Computed values

Task: estimate the r2SCAN+rVV10 result for monoclinic (P21/c) HfO2 with Ba on 6.25% of the cation sites and compensating vacancies on 3.12% of the O sites (clamped to the polar phase's (111) plane at +2% biaxial strain, in its own lowest orientation, one quasi-random Hf30Ba2O62 cell) (remark: the monoclinic phase is strongly distorted).
Answer: density 9.555 g/cm³ and effective polar phonon frequency 256 cm-1

Q: What does DD-PBE0 on HSE06 geometries give for Si at the La position (Si_{La}) in A-La2O3 (charge 0, spin 1/2, about Cs symmetry, nucleus: La with 7 O at 2.33 to 2.76 Å, 3.86 Å from the atom with the most spin, mean of 2 alike) (remark: hardly checked against measurements for such a metal; this charge is never the stable one; probably depends on the cell's size; the orbital term is left out, and may be large; the isotropic part lacks core polarization)?
A: The isotropic ¹³⁹La hyperfine coupling a is 23.9 MHz and the axial ¹³⁹La hyperfine coupling b (A∥ = a + 2b) is -0.38 MHz.

Task: estimate the PBEsol on HSE06 geometries result for Li at the Ga position next to Ti at the Ga position (Li_{Ga}–Ti_{Ga}) in β-Ga2O3 (charge 0, spin 1/2, on the Ga site with 4 O at a mean 1.84 Å and the Ga site with 6 O at a mean 2.00 Å, about C1 symmetry, nucleus: Ga with 4 O at 1.82 to 1.89 Å, 1.89 Å from the atom with the most spin).
Answer: quadrupole coupling eQVzz/h of ⁶⁹Ga -19.9 MHz and net spin on the atom (in its Voronoi cell) -0.004 electrons

Task: estimate the RPBE on rescaled r2SCAN geometries result for one P atom captured by the Mo monovacancy in MoSi2 (molybdenum silicide) (I4/mmm, no. 139) (7 Si and 1 Mo around the phosphorus atom) (remark: not checked against measurements).
Answer: binding energy of interstitial P to the vacancy (positive if they attract, without zero-point energy) 3.74 eV and binding energy of interstitial P to the vacancy (positive if they attract, with zero-point energy from r2SCAN) 3.76 eV

Q: What does RPBE//r2SCAN+rVV10 give for the reaction In-O-H* + Zr(NMe2)4 → In-O-Zr(NMe2)3* + HNMe2 (next cycle's ligand exchange; following O-H* + InMe3 → O-InMe2* + CH4 and then O-InMe2* + H2O → O-InMe(OH)* + CH4 and then O-InMe(OH)* + H2O → O-In(OH)2* + CH4; the grafted In is bonded to one O and one OH of the surface) on α-cristobalite SiO2(101) with 4.9 single silanols per nm² (1.63 nm² cell) (remark: not checked against measurements; the starting surface has a lower form)?
A: The adsorption energy before reaction (negative if bound) is -0.32 eV, the reaction energy (from the separated reactants to the separated products) is -0.94 eV, the reaction energy (from the separated reactants to the separated products, at the best site found) is -0.85 eV, the reaction energy (from the separated reactants to the adsorbed products, before desorption) is -1.22 eV and the desorption energy of the gaseous product is 0.28 eV.

Task: estimate the rev-vdW-DF2 result for a bilayer of GaSe-type GaInS2 (S-In-Ga-S from the bottom) on SnS2 sliding from AbC AbbA to AbC BccB stacking (sites lettered from the bottom, anions in capitals, strained to a common lattice) (remark: not checked against measurements; this method probably binds layers somewhat too strongly).
Answer: interlayer binding energy (in AbC AbbA stacking) 16.45 meV/Å², sliding barrier (out of AbC AbbA stacking) 17.00 meV per unit cell, sliding barrier per area (out of AbC AbbA stacking) 1.430 meV/Å² and sliding barrier (out of AbC BccB stacking) 15.45 meV per unit cell

Q: What does r2SCAN+rVV10 give for (Be, W) co-doped anatase TiO2 (1 Be_Ti + 1 W_Ti in 16 f.u.) (lowest-energy configuration found, zero stress, space group P1) (remark: not checked against measurements)?
A: The mean bond length of Ti is 1.943 Å, the shortest bond of Ti is 1.831 Å, the effective coordination number of Ti is 5.9, the largest displacement of Ti from its ideal site is 0.16 Å, the mean bond length of W is 1.877 Å and the shortest bond of W is 1.763 Å.

Task: estimate the DFT-LDA result for a SnGeSSe monolayer of the SnS structure type whose top side carries Ge and Se and whose bottom side carries Sn and S (uniform P reversal, clamped lattice) (remark: not checked against measurements).
Answer: switching barrier 12.86 meV per 4-atom cell